Q: What does RPBE//r²SCAN+rVV10 give for the etch step (*O)2SiF2 + HF(g) + HF(g) → (*O)SiF3 + *OH + HF(g) (HF breaking the Si-O back bond, with a second HF as the proton's relay; once the site has reacted with 1 HF) on amorphous SiO2 surface bearing 1.4 free OH groups per square nanometer (at the Si atom initially bonded to two F (1.58, 1.58 Å) and two O (1.59, 1.60 Å), 1.60 Å bond cleaved, 1.45 nm² surface cell) (remark: r2SCAN+rVV10 missed its lab check on barriers; a lower adsorbed state, with the proton already passed, may exist; one patch of a glass that a learned potential made; one site of one small amorphous model; the surface is metastable, as it has a lower form)?
A: The activation energy from the adsorbed state is 0.84 eV.

Task: estimate the RPBE//r²SCAN+rVV10 result for the reaction O-H* + O-AlCl2* → (O)2AlCl* + HCl (later ligand exchange; following O-H* + AlCl3 → O-AlCl2* + HCl; the grafted Al is bonded to one O and one OH of the surface) on 2×1-reconstructed Si(100) with OH and H sharing each dimer and no alternation of the OH side along the row (1.18 nm² slab cell) (remark: r2SCAN+rVV10 missed its lab check on barriers).
Answer: activation barrier 0.99 eV, reverse activation barrier measured from the adsorbed final state 0.10 eV and ΔE‡_overall, largest rise from any state to a subsequent one, desorption step included 1.07 eV